Calculated properties

crystal  space group  system  functional  remark  substitution energy [eV]
Ti4Cu2O  Fd-3m  Co substituting for Cu, 1 in 8  HSE06  -  -0.51
BaIn2O4  I41/amd  P substituting for O, 1 in 16  HSE06  doubtful: it includes the strain energy of another functional's geometry  4.98
CaMg2Ir intermetallic  No. 63  lead atom occupying a magnesium lattice site (Pb_Mg), substitution level 1/16  rMS-RPBEl  doubtful: it includes the strain energy of another functional's geometry  -0.08
L12 TiAl3  No. 221  tin atom occupying a titanium lattice site (Sn_Ti), substitution level 1/8  r²SCAN+SOC  -  3.59
Pb3SSeTe  P3m1  Br substituting for Se (site 2 of 2), 1 in 6  HSE06  doubtful: it includes the strain energy of another functional's geometry  0.29
2H-WS2  No. 194  tin atom occupying a tungsten lattice site (Sn_W), substitution level 1/8  r²SCAN+D3(BJ)  -  5.37
pyroxene-type BiGaO3  -  hafnium atom occupying a bismuth lattice site (Hf_Bi), substitution level 1/8  PBEsol  -  -4.23
TiWCoPt intermetallic  No. 47  tantalum atom occupying a titanium lattice site (Ta_Ti), substitution level 1/8  optB88-vdW  doubtful: it includes the strain energy of another functional's geometry  0.28
MnAl6 intermetallic  No. 63  platinum atom occupying a manganese lattice site (Pt_Mn), substitution level 1/6  PBEsol  -  -1.08
Ti4VC2N3  R3m  Pb substituting for Ti (site 1 of 4), 1 in 16  optB88-vdW  doubtful: it includes the strain energy of another functional's geometry  9.82
ordered Mg0.625Zn0.375  No. 12  gallium atom occupying a zinc lattice site (Ga_Zn) (next to 8 Mg and 4 Zn), substitution level 1/12  MACE-MPA-0 (machine-learned potential)  -  -0.12
hexagonal delafossite ScCuO2  -  iridium atom occupying a copper lattice site (Ir_Cu), substitution level 1/8  PBEsol  -  3.13
ordered Sr0.75Ca0.25Al2  No. 156  sodium atom occupying a strontium lattice site (Na_Sr) (next to 12 Al and 4 Sr), substitution level 1/9  mBEEF  doubtful: the cell isn't fully relaxed  0.73
Ni4AuAl3 intermetallic  No. 123  lead atom occupying an aluminum lattice site (Pb_Al) (site 1 of 3), substitution level 1/12  PBEsol  -  3.10
Sn3As2Se6  No. 147  antimony atom occupying a tin lattice site (Sb_Sn) (6-fold site), substitution level 1/9  r²SCAN+SOC  doubtful: it includes the strain energy of another functional's geometry  1.21
α-TeO2  -  cobalt atom occupying a tellurium lattice site (Co_Te), substitution level 1/8  HSE06  doubtful: it includes the strain energy of another functional's geometry  1.74
tungsten arsenide (WAs2)  No. 12  ruthenium atom occupying a tungsten lattice site (Ru_W), substitution level 1/12  PET-MAD-S 1.6 (machine-learned potential)  -  -0.04
magnesium zinc oxide (Mg3Zn4O7)  No. 44  calcium atom occupying a magnesium lattice site (Ca_Mg) (site 2 of 2), substitution level 1/6  SevenNet-l3i5 (machine-learned potential)  -  -0.09
TiSe3  P21/m  P substituting for Se (site 3 of 3), 1 in 24  rVV10  -  1.43
1T-HfSe2  P-3m1  La substituting for Hf, 1 in 9  r²SCAN+rVV10  doubtful: it includes the strain energy of another functional's geometry  0.41
copper chromium gallium oxide (Cu2CrGaO4)  No. 12  nickel atom occupying a copper lattice site (Ni_Cu), substitution level 1/8  HSE06  doubtful: it includes the strain energy of another functional's geometry  0.01
cesium tin antimonide (Cs2SnSb2)  No. 15  selenium atom occupying an antimony lattice site (Se_Sb), substitution level 1/12  PBEsol  -  -0.75
BaSr2AlO4F  I4/mcm  Bi substituting for Sr, 1 in 8  LDA  doubtful: it includes the strain energy of another functional's geometry  6.25
silver gallium selenide (AgGaSe2)  No. 115  aluminum atom occupying a gallium lattice site (Al_Ga), substitution level 1/8  MACE-MPA-0+D3(BJ) (machine-learned potential)  -  -0.60